r²SCAN predicts that the (110) facet of CCTO (CaCu₃Ti₄O₁₂) has a γ_surf of 1.30 J/m^2.
r²SCAN predicts that the (130) facet of Ti₂ZnN (#63) has a γ_surf of 2.04 J/m^2.